ordered Cd0.4Zn0.6S0.6Se0.4 [Cm], As_S defect (next to 4 Zn), on 1 of 9 sublattice sites; HSE06; calculated width of the largest electronic gap close to E_F: 1.715 eV; calculated HOMO-LUMO gap: 0.000 eV
c-elemental silicon (110) surface, H-passivated thin film, t = 13.6 Å; r²SCAN (remark: doubtful: it includes the strain energy of another functional's geometry); surface energy referenced to the bulk and molecular H2: 0.149 J/m^2
B3 aluminium arsenide (110) surface, slab thickness = 8.1 Å; HSE06@PBE; calculated smallest direct gap: 2.337 eV [expt.: bulk AlAs (F-43m): smallest direct gap 3.0 eV (298 K)]
Sb2Se2Te, freestanding sheet; PBE+D3; electron affinity χ: 4.77 eV
MgScGaO4 (11-20) surface [R3m], slab thickness = 6.6 Å; PBEsol; mean distance to the closest neighbouring atom: 1.924 angstrom; extent of the slab's atomic coordinates along the surface normal: 5.294 angstrom; shortest interatomic distance d_min: 1.851 angstrom
SnCuO2 [P4mm], sheet, 1 layer; PBE+D3(BJ); heat of formation: -0.73 eV atom⁻¹
manganomanganic oxide [I4_1/amd], Zn_Mn defect (site 1 of 2), 8.33% Zn substitution; PBE (remark: not the ground state); calculated HOMO-LUMO gap: 0.055 eV
ordered Hf0.5Zr0.5N [P4/mmm]; PBEsol (remark: doubtful: it includes the strain energy of another functional's geometry); heat of formation: -1.97 eV atom⁻¹
ordered InCl0.5I0.5 [C2/m]; PBEsol; a-axis length: 15.23 angstrom; unit-cell edge length b: 4.492 angstrom; lattice parameter c: 9.030 angstrom; crystal density: 5.170 g/cm3; mean distance to the closest neighbouring atom: 3.009 angstrom; interaxial angle β in the conventional cell: 125.4 deg
ordered Zr0.4Ti0.6N [R-3m], Hf_Zr defect, on 1 of 8 sublattice sites; PBEsol; energy of substitution: 0.02 eV
ordered Ge1.5Si1.5N4 [P-6], neutral Vac_N defect (next to 3 Si), supercell of 28 atoms; PBEsol (remark: doubtful); net spin magnetic moment per cell: 0.407 Bohr magnetons; largest on-site spin moment: 0.042 Bohr magnetons
AlIn [P4/mmm]; PBE (remark: doubtful); N(E) within ~0.4 eV of E_F: 0.441 states/eV per atom
Li4CdP2 (11-20) surface [R-3m], slab thickness = 6.6 Å; r²SCAN; calculated smallest direct gap: 1.354 eV
ferruccite (sodium borofluoride) [Cmcm], (001) face, slab thickness = 6.9 Å; HSE06@PBE; electron affinity χ: 1.13 eV
YLuO3 [P3m1]; r²SCAN; a-axis length: 3.620 angstrom; lattice parameter c: 5.800 angstrom; crystal density: 7.868 g/cm3; mean distance to the closest neighbouring atom: 2.246 angstrom; shortest interatomic distance d_min: 2.160 angstrom
1T-chromium ditelluride, freestanding sheet, 3L; rVV10; N(E) within ~0.2 eV of E_F: 0.575 states/eV per atom; spin polarisation near the Fermi level: 51.15 %; largest on-site spin moment: 2.690 Bohr magnetons
Li3AlGa2S3Se3 (010) surface [Cm], slab thickness = 5.5 Å; LDA (remark: doubtful: it includes the strain energy of another functional's geometry); surface energy γ: 0.62 J/m^2
ordered GaP0.25As0.75 [P3m1]; PBE; a-axis length: 4.010 angstrom; lattice parameter c: 13.20 angstrom
NbCo2Al [P4/mmm], neutral Al_Nb defect, supercell of 32 atoms; LDA; N(E) within ~0.4 eV of E_F: 0.798 states/eV per atom
Mg2CdPbF8 [I4/mmm]; LDA (remark: doubtful: the cell and its end members may not have kept one structure); mixing energy relative to MgCdF4 and MgPbF4 in the P4/mmm structure: 14.18 meV/atom
CoNi2Cu [P4mm]; EAM (force field); volume per atom: 11.2 Å^3/atom
FeB-type hafnium monosilicide (001) surface [Pnma], slab thickness = 7.9 Å; PBE+SOC; E_vac − E_F: 4.04 eV
Li4Si2PN3 [Amm2]; r²SCAN; effective mass of electrons: 0.36 m_e
In4GaP3As2 [R3m], (11-20) surface, 4.2 Å film; PBEsol; mean distance to the closest neighbouring atom: 2.463 angstrom; extent of the slab's atomic coordinates along the surface normal: 2.891 angstrom; shortest interatomic distance d_min: 2.289 angstrom